When an inhibitor layer of ethanol (bound by EtOH + OH* → C2H5O* + H2O) on hydroxylated monoclinic ZrO2(-111) facet bearing 4.5 bridging OH groups per square nanometer (cell footprint 1.33 nm²) is calculated with HSE06-D3(BJ)//r²SCAN+rVV10 (remark: r2SCAN+rVV10 missed its lab check on layers' densities and losses), the full-layer coverage, until sites run out or further molecules gain over 0.8 eV less than the first is 4.5 molecules per nm². We ran LAK on r²SCAN geometries on an O atom (bonded to 2 In, 1 Ga and 1 Zn; to 1 In, 1 Ga and 1 Zn without the defect; 3.95 Å from the defect) at interstitial H (charge +1; as a hydroxyl; nearest metals Zn at 2.4 Å, Zn at 2.6 Å, In at 2.7 Å, Ga at 3.0 Å and In at 3.0 Å) in amorphous InGaZnO4 generated with a cooling rate of 270 K/ps (remark: such values missed their lab check; a learned potential made the glass; includes a lasting rearrangement of the glass) and found that its electric quadrupole coupling constant C_Q of the O-17 nucleus is 3.58 MHz. We ran HSE06 on aluminum at an interstitial site in cubic carbon in Fd-3m, #227 (most stable configuration on the diffusion path) (remark: the same calculation in r2SCAN missed its lab check) and found that its isotropic elastic dipole in charge state +3 with the Fermi level at the VBM (positive for lattice expansion) is 41.5 eV. When a C atom (in C4H9AlO; bonded to 3 H and C; one of 2 alike) of the adsorbed product of the step O-AlMe(OiPr)* + H → O-Al(OiPr)(CH2)* + H2 (earlier: AlMe2(OiPr) monomer binds at O-H and loses Me as CH4) on α-cristobalite SiO2(101) surface with 4.9 single silanol groups per nm² (surface concentration Γ = 0.61 nm⁻²) is calculated with PBEsol ΔSCF on r²SCAN+rVV10 geometries (remark: its lab check passed, but had no case like this; the product may have lower forms), the C 1s core-electron binding energy (CEBE) from the adsorbate-free substrate's vacuum level on a scale anchored to one measured line is 289.88 eV. When an O atom in an interstitial site of the asymmetric 64° (8 -9 1 12)/(3 2 -5 -18) GB in hcp Ru (stability rank 30 (of 159 sites, from the most stable down) by ML interatomic potential, 0.8 solute atoms per nm² of area) is calculated with RPBE (remark: not checked against measurements), the E_seg relative to the most stable site in bulk Ru (negative if bound) is -1.71 eV. We ran HSE06 on N on an outer site of S in free-standing monolayer TiS3 (remark: such sites, shapes and spins missed their lab check) and found that its overall spin moment when the charge is +1 is 0.0 μ_B, its d_NN(N–S), q = +1 is 1.72 Å, its Bader charge of the N atom in charge state +1 is -1.18 e, its overall spin moment when the charge is 0 is 1 μ_B, its d_NN(N–S), q = 0 is 1.64 Å and its Bader charge of the N atom in charge state 0 is -1.25 e. When Cu on Si's site in 4H-SiC in P63mc (4H polytype, charge 0, spin 3/2, on the hexagonal site of Si, about C3v symmetry, nucleus: C with 3 Si at 1.86 to 1.87 Å and 1 Cu at 2.01 Å, 2.01 Å from the atom with the most spin, mean of 3 alike) is calculated with r²SCAN on HSE06 geometries (remark: in a test radical the isotropic part was over 25% off the all-electron value), the ¹³C isotropic hyperfine parameter a_iso is 24.5 MHz and the axial component b of the carbon-13 hyperfine tensor (A∥ = a + 2b) is 11.1 MHz. We ran PBEsol on rescaled r²SCAN geometries on brittle cleavage along a (111) sheet of P solutes occupying Cu lattice sites in cubic copper in Fm-3m, #225 (phosphorus sheet concentration 4.52/nm², equivalent to 1 in every 4 primitive planar cells, neutral supercell, split at an interlayer distance of 2.06 Å) (remark: the same calculation in r2SCAN missed its lab check) and found that its segregation energy per P atom from the bulk to the relaxed fracture surface (negative for an embrittler) is -0.84 eV and its relaxed (W_sep − W_sep,pure)/W_sep,pure is -18.5 %. We ran r²SCAN+rVV10 on H-covered W(110) at a coverage of 1.2 H atoms/nm², starting from the clean surface (simulation cell with a 0.85 nm² cross-section parallel to the surface) and found that its mean atoms-in-molecules (AIM) charge by Bader partitioning for added H with W coordination number 3 is -0.50 e and its d_H-W (avg.), added H bound to 3 W is 1.997 Å. When the process e⁻ + SiCl2(NCO) → SiCl2⁻ + NCO (DEA, gas phase) is calculated with B2GP-PLYP-D3(BJ)//ωB97X-D3(BJ) (remark: not checked against measurements), the thermochemical threshold at 0 K is 2.14 eV. We ran PBE0-D3(BJ) on the gas-phase reaction In(dmae)3 → In(dmae)2 + dmae (dmae: 2-dimethylaminoethoxo) (remark: not checked against measurements) and found that its bond dissociation enthalpy (BDE) at 298 K is 312.8 kJ mol⁻¹ and its entropy of reaction at 298 K and 1 bar is 225 J/(mol K). When the gas-phase dissociation Ta(GeH3)Cl4 → Ta(GeH3)Cl3 + Cl is calculated with PBE0-D3(BJ)//ωB97X-D3(BJ) (remark: not checked against measurements), the bond dissociation energy (BDE) at 0 K is 3.87 eV. When oxygen interstitial defect in amorphous In-Ga-Zn oxide of metal composition In:Ga:Zn = 3:1:2 (site whose q = 0 optimized structure is a peroxide, cation distances 1.92 Å (Ga) and 1.98 Å (Zn) for one O, 2.02 and 2.09 Å (both Ga) for the other) is calculated with HSE06 (relaxed in HSE06) (remark: a learned potential made the glass; not checked against measurements, and a related check on crystals missed; one site in one model), the effective correlation energy U_eff is -1.33 eV. We ran PBE0-D3(BJ)/SMD//B3LYP-D4 with no outer waters on the aqueous conversion of [ZrCl(H2O)7]³⁺ (dodecahedral, singlet) to [ZrCl(H2O)8]³⁺ (tricapped trigonal prismatic, singlet) (stoichiometry completed with H₂O(l)) (remark: not checked against measurements) and found that its ΔG° at 25 °C is 27.4 kJ mol⁻¹. When a neutral Mn atom interacting with a neutral Xe atom in vacuum (lowest-energy state found, with respect to the isolated atoms) is calculated with scalar-relativistic ωB97M-V (remark: not checked against measurements), the interaction potential at an internuclear distance of 2.2 Å is 2.687 eV, the interaction potential at an internuclear distance of 2.4 Å is 1.640 eV, the interaction potential at an internuclear distance of 2.6 Å is 1.039 eV, the interaction potential at an internuclear distance of 2.8 Å is 0.656 eV, the interaction potential at an internuclear distance of 3 Å is 0.402 eV and the interaction potential at an internuclear distance of 3.25 Å is 0.201 eV. When gaseous InOCl (name: chlorooxoindium) is calculated with ωB97X-D3(BJ), the zero-point vibrational energy (ZPVE) is 0.093 eV. When an O atom (bonded to 2 In and 2 Zn; 3.02 Å from the defect) at an O vacancy holding one H (charge +1; as H on metal; the missing O was bonded to 3 In and 1 Zn; nearest metals In at 2.0 Å, In at 2.3 Å, In at 2.5 Å, Zn at 2.6 Å and Zn at 2.6 Å) in indium zinc oxide (amorphous, 1 In per 1 Zn) is calculated with r²SCAN (remark: such values missed their lab check; a learned potential made the glass), the electric quadrupole coupling constant C_Q of the O-17 nucleus is -2.12 MHz and the electric field gradient asymmetry parameter is 0.77. We ran harmonic transition-state theory on rev-vdW-DF2 on CH3N(CH2)CH3* + O* → CH3N(CH2)CH2* + OH* on Mo(110) (remark: this method missed its lab check on barriers) and found that its log10 of the forward rate constant in site⁻¹ s⁻¹ at 200 °C and unit coverages is -0.1, its log10 of the forward rate constant in site⁻¹ s⁻¹ at 300 °C and unit coverages is 2.1, its log10 of the forward rate constant in site⁻¹ s⁻¹ at 400 °C and unit coverages is 3.6 and its lg(k_rev/s⁻¹) at 300 °C, site-normalised, unit coverages is 7.1. When self-trapped holes (a peroxide at charge +2) in amorphous In-Ga-Zn oxide (In:Ga:Zn = 1:1:2) (on atoms within a few Å of an O site at the top of the valence band, originally bonded to Zn at 1.93 Å, In at 2.13 Å, Zn at 2.15 Å, In at 2.45 Å, Fermi level at the conduction band minimum, against the perfect film) is calculated with DD-PBE0 (remark: a learned potential made the glass; not checked against measurements, and a related check on crystals missed; one site in one model; includes a lasting rearrangement of the glass), the E_f (q = +2) is 4.90 eV. When a freestanding (111) thin film (t = 2.3 nm) of cubic aluminium in Fm-3m, #225 (10-layer slab) is calculated with RPBE on rescaled r²SCAN geometries (remark: not checked against measurements), the energy per atom relative to the bulk crystal at 0 K is 0.066 eV/atom and the excess energy normalized by the nominal surface area at 0 K is 0.74 J m-2. We ran PBEsol on HSE06 geometries on the vacancy next to hydrogen at an interstitial site in diamond cubic elemental silicon (charge 0, spin 1/2, about Cs symmetry, nucleus: Si with 4 Si at 2.34 to 2.38 Å, 5.95 Å from the atom with the most spin, mean of 2 alike) (remark: the isotropic part lacks core polarization) and found that its isotropic ²⁹Si hyperfine parameter A_iso is -13.7 MHz and its anisotropic ²⁹Si hyperfine constant b (A∥ = a + 2b) is -3.25 MHz. When a single Ag adatom on clean NiAl(110) (non-reacted adsorption configuration) is calculated with RPBE (remark: the same calculation in r2SCAN+rVV10 missed its lab check), the E_b = E_slab + E_atom − E_slab+atom is 1.97 eV. When the reaction Si-O + HF → Si-F + H-O of one molecule with one Si-O bond in amorphous SiO_x (x = 1.75) in a supercell of composition Si40O70 (single typical site: bond length 1.62 Å, Si under attack with 4 O neighbors, departing O with 2 Si neighbors and a bond angle of 135°) is calculated with r²SCAN+rVV10 (remark: the glass is a bond-switching model), the ZPE correction to the energy of the reactant complex (relative to the isolated molecule and pristine glass) is 0.07 eV. We ran HSE06 on silicon on the hafnium site next to an oxygen vacancy defect in monoclinic hafnium dioxide (charge +1, spin 1/2, on the O site with 3 Hf at a mean 2.08 Å, about C1 symmetry, nucleus: O with 4 Hf at 2.16 to 2.29 Å, 5.89 Å from the atom with the most spin) (remark: this charge is never the stable one) and found that its smallest-magnitude principal value of the ¹⁷O hyperfine tensor is -18.0 MHz, its ¹⁷O A-tensor eigenvalue of intermediate magnitude is -18.1 MHz, its principal component of A(¹⁷O) with the largest absolute value is -22.5 MHz and its core contribution to the ¹⁷O Fermi contact term is 0.79 MHz.